The (11-20) face of ordered AlP0.5As0.5 (P3m1) (7.9 Å thick film) was studied in PET-OMat-S (machine-learned potential), where its surface energy equals 0.69 J/m2. Within PW91, In3P2As (P3m1) (remark: doubtful: it includes the strain energy of another functional's geometry) is found to have an energy of formation of -0.25 eV/atom. Within HSE06@PBE, ordered Sn0.5Si0.5O2 (P-42_1m) is found to have a theoretical smallest direct gap of 3.926 eV. A neutral N interstitial defect (N_i) in SrAl2Si2 (strontium aluminum silicide) (P-3m1) (pure-element reservoirs, 45-atom supercell) was studied in PBE+D4 (remark: doubtful: it includes the strain energy of another functional's geometry), where its defect formation energy equals -0.42 eV. Within PBE, the (11-20) face of CdSnTe3 (cadmium tin telluride) (R3m) (4.4 Å thick film) is found to have a surface energy of 0.01 J/m2. As substituting for Te (next to 4 Bi and 2 Sb) in BiSbTe3 (Immm) (16.7% As) was studied in PBEsol+D3(BJ), where its density of states within about 0.4 eV of the Fermi level equals 0.555 states/eV per atom. Within PET-OMAD-S+D3(BJ) (machine-learned potential), niobium monophosphide (I4_1md) is found to have a volume of 15.0 Å³/atom. MgCdCaO3 (magnesium cadmium calcium oxide) (C2/m) was studied in r2SCAN, where its energy of formation equals -2.35 eV/atom. Within PBE, Cu2NF (P-4m2) is found to have a lattice constant a of 2.941 Å and a lattice constant c of 5.602 Å. Within revPBE, a film with its surfaces parallel to the (001) planes of scandium(III) nitride (~11 Å thick) is found to have a density of states within about 0.2 eV of the Fermi level of 0.015 states/eV per atom. Within PBEsol, the (11-20) face of InAl2P3 (indium aluminum phosphide) (P3m1) (5.9 Å thick film) is found to have a mean distance to the nearest neighbour of 2.371 Å, a distance between the film's outermost nuclei of 4.658 Å and a shortest distance between two atoms of 2.320 Å. Within revPBE, the (0 0 1) face of W2Re intermetallic (Fmmm) (19.8 Å thick film) is found to have a work function of 4.51 eV. Within r2SCAN, a neutral As-on-Ga antisite (AsGa) in CuPt-ordered In0.5Ga0.5As (R3m) (28-site supercell) is found to have a mean outward shift of the defect site's first shell of neighbours of 0.127 Å and a largest shift of a host atom of 0.189 Å. Within LDA, a neutral vacant S site (VS) (site 2 of 6) in WTaS3Se (P3m1) (36-site supercell) is found to have a density of states within about 0.4 eV of the Fermi level of 0.393 states/eV per atom. In the lab, InP (F-43m) shows an ionisation energy of 5.75 eV. Within PBEsol, the (10-10) face of wurtzite indium monophosphide (10.9 Å thick film) is found to have an ionization energy of 5.16 eV. Within LDA, Ba2TiSnO6 (barium titanium tin oxide) (Fm-3m) is found to have a volume of 13.0 Å³/atom.